Rh2O3 [R-3c], neutral O vacancy, 40-atom cell, Rh-rich by DFT (PBE) => E<sub>f</sub> 1.54 eV
orthorhombic InGaAsSb [Pmm2], neutral antimony on the indium site, 32-atom simulation cell by DFT (PBEsol) => average outward displacement of the defect's nearest neighbors 0.109 Å, largest host-atom relaxation distance 0.189 Å
orthorhombic SiO<sub>2</sub> (silicon(IV) oxide) [Pna2<sub>1</sub>], (010) facet, film thickness 7.1 Å by DFT (r2SCAN) => VBM depth below vacuum 8.24 eV [lab value: SiO2 (amorphous): ionisation energy 9.4 eV]
hexagonal Li<sub>2</sub>MgPb [P6<sub>3</sub>/mmc], (0001) facet, film thickness 13.0 Å by DFT (PBE) (remark: doubtful: the k-mesh, or the interpolation on it, may be too coarse) => work function Φ 2.72 eV